First-principles data

Crystal & System & Theory & Density of states N(E) averaged over approximately E$_F$ ± 0.2 eV [states/eV per atom] \\
\hline
BaAg2Al & (11-20) film, about 11 Å thick (on the ordered crystal's own axes), with Li for the outermost Ag & r2SCAN & 0.799 \\